Calculated properties

* Zr6ON2 in Pnnm, (213) surface: r²SCAN surface energy γ 2.05 J/m²
* CuRh2Pr2(1 3 1) in Cmce: r²SCAN surface energy γ 1.19 J/m²
* PtRhMn6(1 0 2) in P4/mmm: r²SCAN surface energy γ 1.94 J/m²
* Sc5Al3 in C2/m, (001) surface: r²SCAN surface energy γ 1.32 J/m²
* InAlSb2 in I-42d, (116) surface: r²SCAN surface energy γ 0.63 J/m²
* W8Ti(1 1 0) in I4/mmm: r²SCAN surface energy γ 3.39 J/m²
* Al5CdBa5(10-10) in P-6m2: r²SCAN surface energy γ 0.55 J/m²
* Al3Fe12Cr2Dy2(11-20) in R-3m: r²SCAN surface energy γ 1.97 J/m²
* Mn3Ag4O8(11-20) in R32: r2SCAN+U (remark: may be polar) surface energy γ 1.05 J/m²
* BeCdS2(1 1 0) in Pna2_1: r²SCAN surface energy γ 0.48 J/m²
* Mg2MnPd6 in P42/mnm, (001) surface: r²SCAN surface energy γ 1.48 J/m²
* Sc2Zr2O7 in C2/m, (021) surface: r²SCAN surface energy γ 1.00 J/m²
* Hg2La5(2 0 1) in C2/c: r²SCAN surface energy γ 0.83 J/m²
* Zn2NCl(1 1 0) in Pna2_1: r²SCAN surface energy γ 0.71 J/m²
* NiKPO4(1 1 0) in Pna2_1: r2SCAN+U surface energy γ 0.60 J/m²
* Ni9Tc7(1 1 1) in I4/mmm: r²SCAN surface energy γ 2.36 J/m²
* ZnAg2Br2Cl2(0 2 1) in C2: r2SCAN+rVV10 surface energy γ 0.31 J/m²
* chalcopyrite ZnGeP2 in I-42d, (001) surface: r2SCAN+rVV10 surface energy γ 1.15 J/m²
* GaTi2Si3(1 0 0) in C2: r²SCAN surface energy γ 1.55 J/m²
* Mo2Nb3Ta2(0 0 1) in I4mm: r²SCAN surface energy γ 2.59 J/m²
* TiAsTe(0 1 1) in Immm: r²SCAN surface energy γ 0.35 J/m²
* Ta3Ni7 in P-1, (-321) surface, no spin: r2SCAN+rVV10 surface energy γ 3.00 J/m²
* GaPd2Mg2(0 0 1) in Immm: r²SCAN surface energy γ 0.89 J/m²
* Bi4O7(0 1 0) in P-1: r2SCAN+rVV10 surface energy γ 0.77 J/m²
* Fe2ZnCu6Ge3S12(1 1 0) in I-4: r²SCAN surface energy γ 0.58 J/m²
* Ag3AsSe4(1 1 0) in Pmn2_1: r2SCAN+rVV10 surface energy γ 0.35 J/m²
* CdNa8(3 0 1) in I4/mmm: r2SCAN+rVV10 surface energy γ 0.30 J/m²
* Ru2Y7Te2(0 0 1) in Imm2: r²SCAN surface energy γ 0.88 J/m²
* Al2SrSb2O7(10-11) in R32: r2SCAN+rVV10 surface energy γ 1.04 J/m²
* CuRhZr(0 2 1) in Cmcm: r²SCAN surface energy γ 1.85 J/m²
* Ga2Co3Mn3(10-14) in R3m: r²SCAN surface energy γ 2.13 J/m²
* Cd2Mg2TeSe3(1 0 1) in C2: r2SCAN+rVV10 surface energy γ 0.50 J/m²